We ran HSE on Au3Cu2Zn3 in P-62m and found that its DOS within ~0.4 eV of EF is 0.252 states/eV per atom.

When Mo2MnV2Co in C2/m is calculated with r²SCAN, the DOS within ~0.4 eV of EF is 1.183 states/eV per atom, the G_VRH is 96.32 GPa, the VRH Young's modulus is 256.9 GPa, the E_mix (ref. Mo2Mn3Co and Mo2V3Co, both R-3m) is -39.71 meV atom⁻¹, the Poisson's ratio (Voigt–Reuss–Hill average) is 0.334 and the polycrystalline longitudinal sound velocity is 6.655 km/s.

We ran SCAN+rVV10 on PdCoO2 delafossite and found that its DOS within ~0.4 eV of EF is 0.161 states/eV per atom.

When tetragonal Cu1 Ir3 in P4/mmm, No. 123 is calculated with GGA-PBEsol, the DOS within ~0.4 eV of EF is 0.802 states/eV per atom, the G_VRH is 168.2 GPa, the VRH Young's modulus is 427.2 GPa, the elastic stiffness constant C11 is 602.6 GPa, the elastic stiffness constant C12 is 150.5 GPa and the elastic stiffness constant C13 is 229.8 GPa.

We ran r²SCAN on the point defect Cu_Pd (13-fold site) in orthorhombic B1 Pd3 in Pnma, No. 62 (1 in 24) and found that its DOS within ~0.4 eV of EF is 0.355 states/eV per atom.

We ran r²SCAN on the point defect Zn_Ni (next to 2 Co, 2 Mn, 6 Ni and 2 Pd) in tetragonal Co1 Mn1 Ni3 Pd3 in P4mm, No. 99 (1 in 12) (remark: doubtful) and found that its DOS within ~0.4 eV of EF is 0.707 states/eV per atom.

We ran r²SCAN on the point defect Si_Bi in rhombohedral Bi2 La1 Y1 in R-3m, No. 166 (1 in 14) and found that its DOS within ~0.4 eV of EF is 0.239 states/eV per atom.

When the point defect Pb_Mo (site 2 of 2) in hexagonal molybdenum mononitride in P6_3/mmc, No. 194 (1 in 16) is calculated with vdW-DF2, the DOS within ~0.4 eV of EF is 0.464 states/eV per atom.

We ran r²SCAN on the point defect Cu_Ag^{×} (site 1 of 3) in monoclinic Ag1 Cu2 in Cm, No. 8 (36-atom cell) and found that its DOS within ~0.4 eV of EF is 0.287 states/eV per atom.

When the point defect Y_La (16-fold site) in rhombohedral Al7 La6 in R-3m, No. 166 (1 in 12) is calculated with GGA-PBEsol, the DOS within ~0.4 eV of EF is 0.731 states/eV per atom.

When the point defect Si_Pt (site 2 of 2) in tetragonal Fe1 Pt3 in P4/mmm, No. 123 (1 in 24) is calculated with r²SCAN, the DOS within ~0.4 eV of EF is 0.647 states/eV per atom, the net spin magnetization integrated over the cell is 0.094 μ_B and the largest local spin magnetic moment μ_spin is 3.628 μ_B.

We ran DFT-LDA on the point defect N_i^{×} in cubic Bi1 Zr1 in P2_13, No. 198 (32-atom cell) and found that its DOS within ~0.4 eV of EF is 0.505 states/eV per atom.